Computed values

1. triclinic Hf2ZrTiSe8 (P1), neutral Se vacancy (site 6 of 8), calculated in a cell of 24 atoms: r²SCAN+D3(BJ) computed largest Eg near the Fermi energy 0.391 eV, computed electronic gap between occupied and empty levels 0.000 eV
2. orthorhombic Hf2Br5I (Amm2): DFT-LDA D(E) averaged from about 0.4 eV below to about 0.4 eV above EF 0.534 states/eV per atom
3. 1T-NbS2: rVV10 single-crystal elastic constant C33 54.18 GPa, single-crystal elastic constant C44 14.76 GPa, Voigt-Reuss-Hill Poisson ratio ν_VRH 0.237
4. (1 0 0)-oriented orthorhombic ZrIrSi surface (Pnma), 9.8 Å thin film: vdW-DF2 electron work function 4.6 eV